Calculated properties

[DFT (PBEsol)] 4H-silicon carbide, Co-on-C substitution (CoC), 4H polytype, quasi-cubic (k) C site, charge -1, Co relaxed off the site, like an interstitial beside a vacancy (remark: from a small supercell, whose images affect the defect strongly): on-site IFC of Co (softest axis) = 18.3 eV/Å², on-site IFC of Co (intermediate axis) = 22.0 eV/Å², maximum principal value of the onsite force-constant tensor Φii of the cobalt atom = 23.8 eV/Å²
[DD-PBE0 on HSE06 geometries] alpha-quartz SiO2 (P3221), P on Si's site, charge 0, spin 1/2, about C2 symmetry, nucleus: Si with 4 O at 1.60 to 1.63 Å, 3.06 Å from the atom with the most spin, mean of 2 alike (remark: this charge is never the stable one; the isotropic part lacks core polarization): ²⁹Si isotropic hyperfine coupling constant = 0.85 MHz, b(²⁹Si) (A∥ = a + 2b) = 0.24 MHz
[binary-encounter-Bethe (BEB) theory on Hartree-Fock orbitals with an ωB97M-V threshold] gaseous AlH2(PH3), name: dihydrido(phosphine)aluminium (remark: not checked against measurements): total electron-impact ionization cross section at 8 eV = 0.539 Å², total electron-impact ionization cross section at 10 eV = 1.18 Å², total electron-impact ionization cross section at 12 eV = 1.89 Å², total electron-impact ionization cross section at 15 eV = 3.25 Å², total electron-impact ionization cross section at 20 eV = 5.55 Å², total electron-impact ionization cross section at 30 eV = 8.18 Å²
[HSE06 on r2SCAN+rVV10 geometries] vacuum-separated Hf0.5Zr0.5O2 (011) slab containing 8 cation planes and constructed from the non-centrosymmetric orthorhombic structure (space group Pca2_1), polar axis c, Hf and Zr in alternate planes, with 1 × (O²⁻ added on the positive face and O²⁻ taken off on the negative face) per 37 Å² cell (remark: not checked against measurements; includes the effect of the field from its faces' net charge; it may have no barrier to the lower form; only metastable): surface excess energy per unit area relative to the parent crystal, averaged over both sides = 1.676 J m⁻², energy above the bulk monoclinic (P21/c) polymorph = 556.7 meV per cation
[r2SCAN+rVV10] one Sb atom on a free-standing pristine WS2 monolayer with the trigonal prismatic 1H structure, where it lands, in a periodic sheet of 81 atoms: E_HOMO vs. vacuum level on the side with the atom = -5.52 eV, bottom empty electronic level, measured from the vacuum level on the side where the atom sits = -3.96 eV
[r2SCAN+rVV10//rev-vdW-DF2] CH3NCCH2 on Ru(10-11) (remark: the same calculation in rev-vdW-DF2 missed its lab check): adsorption energy E_ads (negative = bound) = -3.83 eV, formation energy (gas-phase references: CH4, NH3, H2) = 1.86 eV
[harmonic transition-state theory on r2SCAN+rVV10//rev-vdW-DF2] surface reaction MoCl4_ads → MoCl3_ads + Cl_ads on Mo(110) with 7.1 × 10¹⁴ cm⁻² of preadsorbed CH3, 1.12 nm² cell (remark: the same calculation in rev-vdW-DF2 missed its lab check on clean surfaces' barriers; may be too fast, as any rise to the separated fragments isn't counted): log10 of the rate constant of the forward reaction in s⁻¹ at 200 °C = 5.6, log10 of the rate constant of the forward reaction in s⁻¹ at 300 °C = 6.9, log10 of the rate constant of the forward reaction in s⁻¹ at 400 °C = 7.7, decadic logarithm of the reactive sticking coefficient at 300 °C in the absence of blocking by the layer = 0.0
[LAK on r2SCAN geometries] reduced-density amorphous InGaZnO4 (ρ = 5.53 g cm⁻³), O atom (bonded to 2 Ga and 1 Zn; 2.72 Å from the defect) at an O vacancy (charge 0; the missing O was bonded to 1 In, 2 Ga and 1 Zn; nearest metals Ga at 1.7 Å, Zn at 1.8 Å, In at 2.4 Å, Ga at 2.5 Å and Ga at 3.4 Å) (remark: such values missed their lab check; a learned potential made the glass): ¹⁷O QCC (C_Q) = 5.43 MHz
[transition-state theory on optB88-vdW//r2SCAN+rVV10] amorphous MoO3 with 4.1 × 10¹⁴ OH/cm² (model of Mo native oxide), reaction SiMe2(NMe2)2 → SiC6H18N2(H)* (in which the surface's O-H bond parts, with what it took from the surface in brackets; SiMe2(NMe2)2 = bis(dimethylamino)dimethylsilane), 1.46 nm² cell, gas at 10 Pa (remark: r2SCAN+rVV10 missed its lab check on sticking probabilities; an electron probably moves on adsorption; no saddle was found; one patch of a glass that a learned potential made; the adsorbed molecule is an ion): log10 of the one-way (forward) rate per site in s⁻¹ at 250 °C, with no reverse reaction = 4.3
[ωB97M-V//ωB97X-D3(BJ)] gaseous GaH3(py), name: trihydrido(pyridine)gallium: C 2p weight in the excess-electron MO of the relaxed anion = 72 %, N 2p weight in the excess-electron MO of the relaxed anion = 25 %, √⟨r²⟩ of the excess-electron orbital at the anion's equilibrium structure = 2.0 Å
[rev-vdW-DF2] F on O's site in free-standing monolayer SnO (remark: a lower bound, as the guest's own compounds aren't counted; not checked against measurements): E_f (q = 0, Sn-rich, μ_F from F2 gas) = -2.34 eV, E_f (q = 0, O-rich, μ_F from F2 gas) = 0.29 eV
[ωB97M-V/SMD//B3LYP-D4] the aqueous cleavage of the B-O bond of B(OH)2-OSi(OH)3 (a cluster model of borosilicate glass) by water (helped by NH3), 3 further explicit waters, etchant at 1 mol/L, associative path (remark: this method missed its lab check; the change with temperature is unreliable): ΔG‡ at 80 °C (maximum rise in G from the reactants or any prior minimum) = 52.3 kJ/mol, log10 of the per-bond transition state theory rate in s⁻¹ at 80 °C in 1 M etchant = 5.1
[r2SCAN+rVV10] polar orthorhombic (Pca21) HfO2 with Si on 6.25% of the cation sites, clamped to the polar phase's (111) plane at +2% biaxial strain, in its own lowest orientation, one quasi-random Hf30Si2O64 cell (remark: not checked against measurements; the best-oriented polar phase is strongly distorted): smallest of the three pseudocubic lattice parameters = 5.029 Å, pseudocubic lattice parameter bpc, with apc ≤ bpc ≤ cpc = 5.035 Å, long-axis lattice parameter of the pseudocubic cell = 5.316 Å
[rev-vdW-DF2 with HSE06 band edges] hexagonal indium nitride, Zn interstitial (Zn_i), with the pure elements as reservoirs (remark: an unsure finite-size correction; a lower state may be missing; not checked against measurements): formation energy ΔEf with the Fermi level at the center of the bandgap = 0.51 eV, stable charge state q at midgap EF = 2 e
[scalar-relativistic MP2] isolated system of one neutral hydrogen atom and one neutral chromium atom, lowest electronic state found, relative to the separate atoms (remark: not checked against measurements; less sure, as one determinant describes the pair poorly): interatomic potential at 0.1 Å = 1840.2 eV, interatomic potential at 0.125 Å = 1303.0 eV
[HISS] N dangling bond (backed by two Si) with added H near the interface of nitrided SiO2 on Si(110), 0.2 Å into the Si from interface 2 (remark: one site in one model; the defect moves or rebonds away from this site; a lower structure may be missing; the same calculation in HSE06 missed its lab check): passivation energy E_pass vs. molecular H2 (EF = Ev + Eg/2 of Si, exothermic if negative) = -1.21 eV